{"formula": "CdZn4STe4", "sg": "Cm", "xc": "Stillinger-Weber (force field)", "volume [Å³ per atom]": 27.4}
{"formula": "Ca₃La₂", "sg": "R3̄m", "xc": "PET-MAD-S 1.6 (machine-learned potential)", "remark": "without LO-TO splitting", "top optical phonon [cm⁻¹]": 158}
{"formula": "Ru₂CoNi₂Al₃", "sg": "R3m", "xc": "SevenNet-0 (machine-learned potential)", "energy of formation [eV per atom]": -0.49}
{"formula": "KCu₂NbSe₄", "sg": "Pm", "xc": "r2SCAN+D3(BJ)", "calculated widest gap near the Fermi level [eV]": 1.600, "calculated gap between filled and empty levels [eV]": 1.600}
{"formula": "Mg4IrPtAl2", "sg": "P-6m2", "xc": "r2SCAN+SOC", "density of states within about 0.2 eV of the Fermi level [states/eV per atom]": 0.416}
{"formula": "Mg₄RhPd₂Ag", "sg": "R3̄m", "case": "neutral Rh vacancy, 32-atom cell, μi = μi(pure element)", "xc": "TM", "defect formation energy [eV]": 1.05}
{"formula": "Y₂Pd₂Au", "sg": "P4/mbm", "case": "(100) slab, 3.7-Å-thick slab", "xc": "r²SCAN", "remark": "doubtful", "density of states within about 0.2 eV of the Fermi level [states/eV per atom]": 0.927}
{"formula": "AuSb", "sg": "R3̄m", "case": "(112̄0) slab, 4.1-Å-thick slab", "xc": "MVS", "calculated band gap [eV]": 0.00}
{"formula": "Pt₈In", "sg": "I4/mmm", "xc": "SevenNet-0 (machine-learned potential)", "shear modulus (Hill average) [GPa]": 40.32, "Young's modulus (Hill average) [GPa]": 114.3, "elastic constant C11 [GPa]": 312.5, "elastic constant C12 [GPa]": 166.2, "elastic constant C13 [GPa]": 215.4, "elastic constant C33 [GPa]": 262.4}
{"formula": "BaCuGe₃", "case": "slab cut parallel to the (100) plane, thickness ≈ 9 Å, indices referred to the ordered cell, Pt substituted for the outermost Cu", "xc": "HSE", "remark": "doubtful: this k-mesh is coarse for a metal", "work function [eV]": 3.87}
{"formula": "SrAgVTe₃", "sg": "P2₁/m", "case": "(010) slab, 6.3-Å-thick slab", "xc": "GGA-PBEsol", "net moment [μB per atom]": 0.10}
{"formula": "Fe₂HfF₈", "sg": "I4̄2m", "case": "(110) slab, 3.5-Å-thick slab", "xc": "SOGGA", "remark": "doubtful: it includes the strain energy of another functional's geometry", "surface energy [J/m²]": 0.64}
{"formula": "ordered Sr₀.₇Ca₀.₃", "sg": "P1̄", "case": "Ba atom occupying a Sr lattice site (site 2 of 4), sublattice concentration 1/21", "xc": "GGA-PBEsol", "substitution energy [eV]": 0.04}
{"formula": "TaPd₆Te", "sg": "P4/mmm", "case": "neutral Te vacancy, 32 atoms per supercell", "xc": "r²SCAN", "density of states within about 0.4 eV of the Fermi level [states/eV per atom]": 0.465}
{"formula": "CoGe2", "case": "(100) film, about 7 Å thick, with Ir for the outermost Co", "xc": "HSE", "work function [eV]": 4.86}
{"formula": "CaMgIn", "sg": "P4/nmm", "case": "(100) slab, 4.4-Å-thick slab", "xc": "rev-vdW-DF2", "density of states within about 0.2 eV of the Fermi level [states/eV per atom]": 0.758}
{"formula": "Ta₄Ir", "sg": "I4/m", "case": "(101) slab, 9.0-Å-thick slab", "xc": "r²SCAN", "surface energy [J/m²]": 3.09}
{"formula": "Mg₂Zn₆S₂Te₅I", "sg": "Cm", "case": "intermediate pair", "xc": "HISS", "calculated gap between filled and empty levels [eV]": 1.956}
{"formula": "Au₃Sb₂", "sg": "Ibam", "xc": "GGA-PBEsol", "lattice constant a [Å]": 6.637, "lattice constant b [Å]": 11.35, "lattice constant c [Å]": 5.835}
{"formula": "ordered Zr₀.₇₅Ti₀.₂₅Rh", "sg": "P4/mmm", "xc": "r²SCAN", "remark": "doubtful: the k-mesh, or the interpolation on it, may be too coarse", "lattice constant a [Å]": 3.155, "lattice constant c [Å]": 13.57}
{"formula": "SrLaCu₂As₂", "sg": "P3̄m1", "case": "neutral Xe interstitial, 24-atom cell, μi = μi(pure element)", "xc": "HSE", "remark": "doubtful: it includes the strain energy of another functional's geometry", "defect formation energy [eV]": 6.90}
{"formula": "Fe₅Pt₂PdNi₂", "sg": "Pmmm", "case": "(110) slab, 6.4-Å-thick slab", "xc": "EAM (force field)", "surface energy [J/m²]": 1.93}
{"formula": "TiS2", "sg": "I4/m", "case": "neutral S vacancy (site 1 of 2), 36-atom cell", "xc": "r²SCAN", "mean outward shift of the defect site's first shell of neighbours [Å]": 0.366, "largest shift of a host atom [Å]": 0.412}
{"formula": "Ta3Mo4", "sg": "R-3m", "case": "(0001) surface, 6.5 Å film", "xc": "HISS", "density of states within about 0.2 eV of the Fermi level [states/eV per atom]": 0.890}